Task: estimate the DFT (PBEsol) result for TiMnO3 [R3c] (remark: not the ground state).
Answer: calculated band gap 0.55 eV

Q: What does DFT (PBEsol) give for Li2LaNi [Cmcm]?
A: The calculated band gap is 0.00 eV.

Q: What does DFT-LDA give for Hf4AgIn3 [I4/mmm] ((100) biaxial strain, ε = +3%)?
A: The calculated band gap is 0.00 eV.

Q: What does PBEsol+DMFT give for CrHgO2 [R-3m] (at the lattice parameters of CrZnO2)?
A: The calculated band gap is 0.00 eV.

Task: estimate the HSE06 hybrid DFT result for Mg6MnAs2 [P-62m] (+1.5% strain along the [0001] axis, no transverse cell relaxation).
Answer: calculated band gap 0.00 eV

Task: estimate the r2SCAN meta-GGA result for ZnGaNO [Pca21] (+3% strain along the [100] axis, no transverse cell relaxation).
Answer: calculated band gap 1.54 eV

Task: estimate the evGW@r2SCAN result for Cu2SiS2Te [Imm2] (at the lattice parameters of Cu2GeS2Te).
Answer: calculated band gap 1.24 eV

Task: estimate the DFT-LDA result for Sr4Zn8SnGeSi6 [I-42m].
Answer: calculated band gap 0.00 eV

Task: estimate the HSE06 hybrid DFT result for Mg3CdAg2 [P4/mmm].
Answer: calculated band gap 0.00 eV

Q: What does HSE06 hybrid DFT give for Mg4Hg3S6Se [R3m]?
A: The calculated band gap is 1.55 eV.

Task: estimate the r2SCAN meta-GGA result for SrCoCu4 [P-6m2].
Answer: calculated band gap 0.00 eV

Q: What does DFT (PBEsol) give for Sc5Bi [Cmmm]?
A: The calculated band gap is 0.00 eV.

Q: What does HSE06 hybrid DFT give for Sr2LaFe3O9 [P-3m1]?
A: The calculated band gap is 0.00 eV.

Q: What does HSE12 give for Sn7SiC4 [P3m1]?
A: The calculated band gap is 0.00 eV.

In experiments on LiBr (rock salt, Fm-3m) at ambient pressure, the band gap is 7.6 eV (mostly low-temperature values).
Task: estimate the HSE06@PBE result for wurtzite LiBr (P = 3 GPa).
Answer: calculated band gap 6.36 eV

Task: estimate the PBEsol+DMFT result for Nb6GeSb [Pm-3].
Answer: calculated band gap 0.00 eV